Task: estimate the r2SCAN+rVV10 result for Ba4Bi3TeO12 in R-3, no. 148.
Answer: contrast of the reflectance between polarisations at 555 nm 4 points